Calculated properties

Task: estimate the r²SCAN+D3(BJ) result for orthorhombic CuNCO (Cmcm, No. 63) (at p = 8 GPa).
Answer: calculated band gap 1.14 eV